Calculated properties

We ran r²SCANh, of the electrons alone, at long wavelengths on RaTi₂O₅ (space group Pnma) and found that its birefringence is 0.020 and its n is 2.034.

We ran r²SCAN, of the electrons alone, at long wavelengths on ternary skutterudite Ge3Ir2S3 (space group R-3) and found that its birefringence is 0.023 and its n is 3.463.

When Na₂ZnGeO₄ (space group Pc) is calculated with r²SCANh, of the electrons alone, at long wavelengths, the birefringence is 0.023 and the n is 1.662.

When LaSbS₃ (space group Pnma) is calculated with r²SCAN, of the electrons alone, at long wavelengths, the birefringence is 0.462 and the n is 2.928.